formula	space group	system	measured	method	bulk modulus [GPa]
alpha-Mg	-	-	bulk modulus 35.7 GPa	DFT-PBEsol	37
ordered Ga0.5Al0.5Sb	No. 115	biaxially strained by +1.2% in the (001) plane	-	DFT-PBEsol	50
rock-salt ScS	Fm-3m	at 2.5 GPa	-	PET-OMAD-S (machine-learned potential)	114
Al2Nb4CN	No. 164	-	-	DFT-r2SCAN	197
rock-salt BaSe	Fm-3m	+0.75% biaxial strain in the (001) plane	BaSe (Fm-3m): bulk modulus 43 GPa (high-pressure x-ray diffraction)	DFT-PBEsol	38
TiWC2	No. 25	-	-	DFT-PBEsol	293
ordered Mg0.5Cd0.5Se	No. 115	-	-	DFT-PBEsol	50
rocksalt SrO	No. 225	at a pressure of 12 GPa	SrO (NaCl type, Fm-3m) at ambient pressure: bulk modulus 91 GPa (mean cation polyhedral modulus, equals crystal's by symmetry)	PET-OMAD-S (machine-learned potential)	130
AlCuPt2	No. 119	-	-	DFT-r2SCAN	209
FeHfSi	No. 62	-	-	PET-OMAD-S (machine-learned potential)	179
akimotoite (MgSiO3)	R-3	at 3 GPa	MgSiO3 (ilmenite, R-3) at ambient pressure: bulk modulus 212 GPa (300 K)	PET-OMAD-S (machine-learned potential)	211
PtZrGe	No. 216	biaxially strained by +2% in the (111) plane	-	DFT-PBEsol	142